TASK on r²SCAN geometries run on InAlP2(P-4m2):Te_P 6.25%, 1.4×10²¹ cm⁻³, ordered alloy, periodic array of neutral dopants, at the undoped r2SCAN lattice, no spin-orbit coupling (remark: not checked against measurements) finished: energy of the electron valley a fraction 0.21 from Γ toward Z, referenced to the CBM, undoped host = 0.108 eV, Ec(R) − E_CBM in the undoped host = 0.102 eV
harmonic transition-state theory on RPBE//rev-vdW-DF2 run on elementary step HCOOH* → HCOO* + H* on the Ru(0001) surface precovered by 1.3 chd nm⁻², 1.59 nm² cell, chd: 1,3-cyclohexadiene (remark: the search may have missed a lower arrangement of the layer) finished: log10 k_fwd (s⁻¹) at 200 °C = 12.0, log10 k_fwd (s⁻¹) at 300 °C = 12.2, log10 k_fwd (s⁻¹) at 400 °C = 12.4, log10(k_rev/s⁻¹) at 300 °C, per site at unit coverages = 3.8
r²SCAN-D4/SMD//B3LYP-D4 run on acid hydrolysis of the Hf–O bond in the HfO2 cluster model Hf(OH)3-OHf(OH)3 by aqueous H3O⁺, 2 further explicit waters, etchant at 1 mol/L, hydrolysis (remark: this method missed its lab check; the change with temperature is unreliable; the metal has fewer neighbors than in many solids, so may react far more easily than its film; the metal may hold too few waters; ωB97M-V's barriers on metals are below measured ones; forms with a further bridge, which can be much lower, were left out) finished: log10 of the Eyring rate constant per bond (s⁻¹) at 80 °C and 1 M etchant = 5.0, log10 of the Eyring rate constant per bond (s⁻¹) at 160 °C and 1 M etchant = 6.5
r²SCAN run on amorphous In-Zn-O with In:Zn = 1:2, O atom (bonded to 2 In and 2 Zn; 2.66 Å from the defect) at interstitial H (charge -1; as a hydroxyl; nearest metals Zn at 2.2 Å, Zn at 2.5 Å, Zn at 2.6 Å, In at 2.8 Å and In at 2.9 Å) (remark: not checked against measurements; a learned potential made the glass; it may ionize in a larger cell; metals trap two of the electrons, and in HSE06 such forms are almost never as stable as charge +1; without the cell's charged background, about 0.2 eV higher per unit of positive charge; with the core hole its sign may differ) finished: initial-state O 1s binding energy relative to the average for oxygen in the defect-free film = 0.20 eV, O 1s binding energy shift without final-state effects, relative to the same atom in the absence of the defect = -0.14 eV